Simulation summary

Si: the Si(001) surface with 1 C, 1 O and 2 H added, and 1 Si removed, structure 89d050 was studied in our DFT code (PBEsol), where its relative energy (starting structure = 0) equals -2.97 eV.

BaMgGe in P4/nmm was studied in DFT (PBE), where its net magnetization equals 0.00 μB per atom.

Within DFT (r2SCAN), Er2Rh2ZnGa3 in Cm is found to have a D_calc of 9.61 g cm⁻³ and a Fermi-level density of states of 0.525 per eV per atom.

LiBaNiGe in P21/m was studied in DFT (PBE), where its net magnetization equals 0.00 μB per atom.

Cs2MgF4 in Pnma was studied in DFT (r2SCAN), where its atomic volume equals 21.8 Å³/atom.

Ba2CdAs2 in Pmmn was studied in DFT (r2SCAN), where its calculated energy gap equals 0.73 eV.

Within PBEsol interface line-up with HSE06 oxide band edges, TiN gate on 2.1 nm HfO2 over a 0.5 nm SiO2 interfacial layer (1 N incorporated in the O plane, 4 Hf in the contact plane, 2 of the second-plane sites vacant) is found to have an effective work function of 4.00 eV.

Within DFT (r2SCAN), cesium hexafluoroplatinate(IV) in P-3m1 is found to have a net magnetization of 0.00 μB per atom.

lutetium oxysulfate in I-42m was studied in DFT (r2SCAN), where its calculated energy gap equals 5.74 eV.

BaCu in Pnma was studied in DFT (r2SCAN), where its net magnetization equals 0.00 μB per atom.

Within DFT (PBEsol), ⅔ CF3 + ⅓ Sb on Ge(111) (remark: counted from the hydrogen-terminated face) is found to have a surface stress change of -0.943 N/m.

Within DFT (r2SCAN), Zn3S2Cl2 in C2 is found to have a formation energy from the elements of -1.09 eV per atom.

rubidium hydroxide in Cmc2_1 was studied in DFT (r2SCAN), where its atomic volume equals 15.7 Å³/atom.

Within DFT (PBE), LaIr2B2(011) in Fddd is found to have a surface energy of 1.61 J m-2.

TlBO3 in R-3c was studied in r2SCAN with spin-orbit coupling, where its r2SCAN+SOC band gap equals 1.27 eV.

Na3TlI4 in Cmmm was studied in r2SCAN+rVV10, where its atomic volume equals 35.4 Å³/atom.

Within DFT (PBE), Pt6Pb4B in R-3m is found to have an atomic volume of 20.4 Å³/atom.

Within hybrid DFT (HSE06), CsCuAu2S2 in C2/m is found to have a calculated minimum direct band gap of 0.79 eV.

NbC/AlN (12 ML)/GaN at a strain of +0% with In in channel plane 2 was studied in our DFT code (PBE) (remark: planes in order from the GaN), where its sheet electron density equals 21.0 10¹²/cm², its φ_b,mean equals 1.99 eV, its minimum buckling height of the nitride planes equals 0.58 Å, its depth of the confined electron gas equals 3.83 Å and its energy spacing of the quantised sub-bands equals 0.822 eV.

Within DFT (r2SCAN), LiNb2Se4(100) in Pnnm is found to have a surface energy of 0.26 J m-2.

the HO–Si(NH)–S–Si–Cl surface dimer under +2% strain was studied in r2SCAN ΔSCF with a full core hole, where its ΔBE(N 1s) equals -1.30 eV and its Si 2p core-level shift of the right atom equals 1.49 eV.

C14 Laves phase YRe2(0001) was studied in DFT (PBE), where its surface energy equals 2.10 J m-2.

Mg6Cd2Sn in P-62m was studied in DFT (r2SCAN), where its net magnetization equals 0.00 μB per atom.

Within VASP (PBE), a 3 × 10¹⁶ cm⁻³ doped, 1 µm thick AlGa3P4 layer is found to have a V_BD of 40.0 V, an E_th for electron-initiated impact ionization of 2.74 eV and a drift velocity of electrons at breakdown of 0.673 10⁷ cm/s.

Within DFT (r2SCAN), ZnIn2Ga2O7 in P63/mmc is found to have a net magnetization of 0.00 μB per atom.

Within DFT (r2SCAN), HeTi4Al4 in I4/mmm is found to have an atomic volume of 15.1 Å³/atom.

Within DFT (r2SCAN), SiO2: α-quartz with 2 H added, in charge state +2, structure 8b0bdd is found to have a relative energy (starting structure = 0) of -0.88 eV.

Si-doped GaSb (10^18.5 cm⁻³) grown at 400 °C with an anion share of 0.67 was studied in HSE (33% exact exchange) defect and phase energies with PBEsol corrections in mass action, where its base-10 logarithm of the equilibrium solubility in cm⁻³ equals 17.84 and its thermodynamic supersaturation equals 0.159 eV.

NdRh2As2 in P4/nmm was studied in DFT (r2SCAN), where its atomic volume equals 18.1 Å³/atom.

Within DFT (r2SCAN), YNb3O3 in Pm-3m is found to have a formation energy from the elements of -1.84 eV per atom.

Within DFT (PBE), RbLiIr4B4 in P4/mmm is found to have an atomic volume of 15.5 Å³/atom.

Within HSE06+D3, ThZnAsN in Cmc21 is found to have a net magnetization of 0.00 μB per atom.